Simulation summary

compound, system, functional, remark, "formation energy at +1% strain under [100] uniaxial stress relative to the unstrained crystal, charge state 0, energetically most favourable orientation [meV]"
rhombohedral perovskite lanthanum aluminate, "pair made of F at the O position and Sr at the La position (FO–SrLa), most stable configuration of each charge state", HSE06, "rough, as the host's stress is far from linear; depends on the cell's size; it may have changed its form; not checked against measurements", 109